Calculated properties

Crystal, Symmetry, Case, Theory, Remark, Result
Al(CH3CH(CH2)CH3)2Cp adsorbed on Al/Cu-terminated η2-CuAl(001) (axes b < c < a), -, -, rev-vdW-DF2, "an adsorbate's ring lies on the surface, and has nearly left its metal", shortest bond from adsorbate Al to surface Cu 2.49 Å; shortest bond from adsorbate Al to surface Al 2.80 Å; shortest bond from adsorbate C to surface Al 2.07 Å; longest Al-C bond length within the adsorbate 2.15 Å; longest C-C bond length within the adsorbate 1.57 Å
H3O⁺-mediated Sc–N bond hydrolysis in Sc(OH)2(H2O)–NHSc(OH)2(H2O) (ScN cluster model) in aqueous solution, -, "3 extra explicit H2O, [etchant] = 1 M, hydrolysis pathway", ωB97M-V/SMD//B3LYP-D4, "this method missed its lab check; the metal has fewer neighbors than in many solids, so may react far more easily than its film; the metal may hold too few waters; ωB97M-V's barriers on metals are below measured ones; forms with a further bridge, which can be much lower, were left out", gas-phase electronic part of the Gibbs energy barrier at 25 °C 33.5 kJ/mol; continuum solvation part of the Gibbs energy barrier at 25 °C 19.6 kJ/mol; zero-point part of the Gibbs energy barrier at 25 °C -1.1 kJ/mol; thermal enthalpy part of the Gibbs energy barrier at 25 °C -3.4 kJ/mol; entropic (-TΔS) part of the Gibbs energy barrier at 25 °C 6.8 kJ/mol
non-crystalline In–Ga–Zn oxide with [In]:[Ga]:[Zn] = 1:4:1, -, "Ga atom (bonded to 5 O; 2.45 Å from the defect) at interstitial H (charge -1; as a hydroxyl; nearest metals Ga at 2.4 Å, Ga at 2.5 Å, In at 2.5 Å, Ga at 3.3 Å and Ga at 3.5 Å)", r2SCAN meta-GGA, "not checked against measurements; a learned potential made the glass; the structure isn't a minimum in HSE06; metals trap two of the electrons, and in HSE06 such forms are almost never as stable as charge +1; includes a lasting rearrangement of the glass; without the cell's charged background, about 0.2 eV higher per unit of positive charge; with the core hole its sign may differ", initial-state Ga 1s binding-energy shift (relative to its element's mean in the defect-free film) 0.05 eV; initial-state Ga 1s binding-energy shift (relative to the same atom without the defect) 0.27 eV
triniobium aluminide (Nb3Al), Pm-3n, "chemical (antisite) disorder, long-range order parameter S = 0.75, with 1 fully ordered and 0 fully disordered", DFT (PBEsol), -, typical distance from Al to the nearest Al 2.92 Å; typical distance from Al to the nearest Nb 2.85 Å; typical distance from Nb to the nearest Nb 2.57 Å
"H-covered Ge(001)-2×1, with its top layer of Si", -, "those unreacted Si-H bonds that were held in place (14 per cell) around the step H* + H* → H2(g) (with both atoms from the first of two neighbouring top atoms that aren't dimerised (SiH-H and SiH-H); each site atom also has an outer H), lateral cell size 2.6 nm²", finite-field PBEsol, not checked against measurements; the product may have lower forms; each bond is taken as a local mode, "summed infrared intensity of their stretches (after the step, field normal to the surface) 206 km/mol"
"SiBCN (amorphous, 8 at% H, model formula Si28B24N54C8H10)", -, "reaction B-C + CH3OH → B-OCH3 + H-C of one molecule with one B-C bond, mean of representative bonds, n = 3", PBE0-D3(BJ) on r2SCAN+rVV10 geometries, "barely checked against measurements; the glass is a bond-switching model; this glass's gap and easiest reactions may be those of defects; probably about 0.2 eV too low, to judge by coupled cluster on molecules; many such bonds gave no path; at some sites it includes the molecule's move from another atom, where it may react more easily", activation barrier (from the molecule's lowest state beside the bond) 2.61 eV
"Ti(CH3)Cl/C54-TiSi2(131) (Si/Ti-terminated, axis convention a < b < c)", -, -, rev-vdW-DF2, -, Ti-Cl bond length within the adsorbate 2.37 Å
gaseous Rh(MeCp)(cod), -, "name: (1,5-cyclooctadiene)(methylcyclopentadienyl)rhodium", G0W0@ωB97X-D3(BJ)//ωB97X-D3(BJ), not checked against measurements, "binding energy of occupied level 1 (counted from the highest, with levels of like energy grouped) 6.9 eV; binding energy of occupied level 2 (counted from the highest, with levels of like energy grouped) 8.0 eV; binding energy of occupied level 3 (counted from the highest, with levels of like energy grouped) 8.2 eV; binding energy of occupied level 4 (counted from the highest, with levels of like energy grouped) 8.6 eV; binding energy of occupied level 5 (counted from the highest, with levels of like energy grouped) 9.3 eV; binding energy of occupied level 6 (counted from the highest, with levels of like energy grouped) 9.8 eV"
cubic boron monoarsenide, F-43m, "Pt replacing B (PtB), each chemical potential set to the energy per atom of the pure element", rev-vdW-DF2 with HSE06 band edges, not checked against measurements, formation energy with Fermi level in mid gap 2.94 eV; most stable charge with Fermi level in mid gap 0.00 e
"SiO2/Si(001) (biaxial strain: 1.5%, compressive)", -, "Si atom (bonded to 1 H at 1.47 Å, 1 O at 1.65 Å and 2 Si at 2.28 to 2.31 Å; bonded to the added O; 1.2 Å into the Si from the interface) at interstitial O (charge 0; 0.1 Å into the Si from the interface) in a stack", HSE06 ΔSCF, atoms' shifts narrowly missed their lab check; one small model of the interface; the frozen core made Si's shifts 12% too large in test molecules, core-level Si 2p binding-energy shift (relative to the same atom without the defect) 0.90 eV
a-HfO2 with OH coverage of 6.7 nm⁻², -, "C atom (in a molecule with no bond to the surface; bonded to O and Mo; one of 6 alike) of intact adsorbed Mo(CO)6, 0.84 nm⁻² coverage", r2SCAN on r2SCAN+rVV10 geometries, "one small patch, and a learned potential made the glass", Bader charge of C (ground state) 0.91 e; range of the initial-state C 1s shifts over the like atoms (highest less lowest) 0.21 eV
F loss from SiF4* to give SiF3* and F* on the Si-terminated (110) facet of Mo3Si already carrying 14.8 Si adatoms per nm², -, simulation cell of 1.35 nm² in the surface plane, rev-vdW-DF2, this method missed its lab check on clean surfaces' barriers; the layer has a lower arrangement that the search missed, "activation barrier from the adsorbed reactant 1.08 eV; energy of the transition state relative to the gas-phase reactant 0.83 eV; energy of the transition state less that on the clean surface, both relative to the gas 0.39 eV"
rhombohedral barium metatitanate, R3m, Zr replacing Ba (ZrBa), DD-RSH-CAM, not converged with the cell's size, zero phonon line (hole capture at charge +1) 3.82 eV; relaxation energy (hole capture at charge +1) 1.13 eV; mean phonon energy (hole capture at charge +1) 86 meV; lower bound on the Huang Rhys factor (hole capture at charge +1) 13.2; classical barrier to nonradiative capture (hole capture at charge +1) 1.61 eV; emission peak if radiative (hole capture at charge +1) 2.70 eV
clean GaAs(110) surface, -, "surface Ga atom (bonded to 2 As, and to O of the adsorbate; 0.6 Å below the adsorbate-free surface's top heavy atom) beside adsorbed atomic O, 0.74 nm⁻² coverage", r2SCAN+rVV10, a bond of the surface opens, shortest bond length Ga-As 2.36 Å; longest bond length Ga-As 2.38 Å; bond length Ga-O (to the adsorbate) 1.80 Å
titanium trialuminide (Al3Ti), I4/mmm, "chemical (antisite) disorder, D0₂₂, long-range order parameter S = 0.89 (S = 1 fully ordered, S = 0 random), ferromagnetic starting moments", DFT (PBEsol), relaxed without spin, density of states at the Fermi level 0.49 states/(eV atom); energy above the perfect crystal 0.055 eV/atom
"La,Ta-codoped polar orthorhombic HfO2 (Pca2₁) with 6.25% La and 6.25% Ta on the cation sites", -, "polar-phase (001) in-plane lattice, ε∥ = -2%, this phase in its lowest-energy epitaxial orientation, single quasirandom Hf28La2Ta2O64 supercell", r2SCAN+rVV10, not checked against measurements, energy relative to the polar Pca21 film -23.0 meV per formula unit
gaseous SeCl(OtBu), -, name: (tert-butoxo)chloroselenium, PBE0-D3(BJ)//ωB97X-D3(BJ), not checked against measurements; the ion is at best metastable, adiabatic ionization energy 8.25 eV
regular Si atom (as a self-trapping site) near the interface of SiO2 on Si3N4, -, "at a depth of 5.4 Å in amorphous Si3N4 from interface 1, 4-fold coordinated by N", r2SCAN meta-GGA, one site in one model; the carrier is trapped on other atoms nearby; not converged with the cell's size; the same calculation in HSE06 missed its lab check, effective correlation energy U (charge -1) 0.87 eV
Al(N(CH3)2)3* → Al(N(CH3)2)2* + N(CH3)2* on the mixed Al/Sc-terminated (111) surface of Al3Sc with 7.9 Br/nm² preadsorbed, -, simulation cell of 2.03 nm² in the surface plane, r2SCAN+rVV10//rev-vdW-DF2, "the same calculation in rev-vdW-DF2 missed its lab check on clean surfaces' barriers; the surface itself rearranges; the layer rearranges into a higher form than its reference, and a lower one may exist; only an estimate, as no saddle converged; it binds differently on the clean surface", "energy of the transition state less that on the clean surface, both relative to the gas 3.04 eV"
amorphous Ga-Zn oxide (Ga:Zn = 5:1), -, "Ga atom (neighbours O at 1.82, 1.84, 1.89 and 1.90 Å; nearest metal Ga at 3.06 Å; 2.35 Å from the defect) at interstitial H (charge +1; as a hydroxyl; nearest metals Ga at 2.4 Å, Ga at 2.5 Å, Ga at 2.7 Å, Ga at 3.1 Å and Ga at 3.4 Å)", r2SCAN meta-GGA, "not checked against measurements; a learned potential made the glass; includes a lasting rearrangement of the glass; without the cell's charged background, about 0.2 eV higher per unit of positive charge; with the core hole its sign may differ", initial-state Ga 1s binding-energy shift (relative to its element's mean in the defect-free film) 0.48 eV; initial-state Ga 1s binding-energy shift (relative to the same atom without the defect) 0.26 eV
cobalt disilicide (CoSi2), Fm-3m, "silver atoms randomly occupying cobalt lattice sites, 5.8 defects per 100 lattice sites, i.e. 17% of the Co sublattice", DFT (PBEsol), -, density of states at the Fermi level 0.27 states/(eV atom)
Ta substituting for Si at the coincidence interface of Si-terminated CoSi2(111) with two sheets of graphene, -, "substituting for Si 4.6 Å from the interface plane, one solute atom per 1.10 nm², matched at 3:7 surface cells, rotated by 10.9°, graphene strained by 0.1% and 0.1%", r2SCAN+rVV10, "not checked against measurements; an idealized interface, with no sites tried inside the graphene", segregation energy from a substitutional site in bulk CoSi2 (negative if bound) -0.27 eV
reaction Ir(CH2CHCHCH2)(Cp)* → Ir(cyclo[CCHCHCHCH])(CH2CHCHCH2)* + H* on Ir(100), -, -, harmonic transition-state theory on rev-vdW-DF2, "this method missed its lab check on barriers; an adsorbate's ring lies on the surface, and has nearly left its metal", "log10 of the backward rate constant in s⁻¹ (300 °C, per site at unit coverages) -29.2"
bare amorphous Al2O3, -, "surface Al atom (bonded to 4 O, and to Cl of the adsorbate; 1.0 Å below the adsorbate-free surface's top heavy atom) beside reacted BCl3 (split into BCl2 (on Al and O) and Cl (on Al)), coverage 0.90 per nm²", HSE06 ΔSCF on r2SCAN+rVV10 geometries, "its lab check passed, but had no case like this; one small patch, and a learned potential made the glass; other products may be lower", core-level Al 2p3/2 binding-energy shift (relative to the substrate's own line) 0.60 eV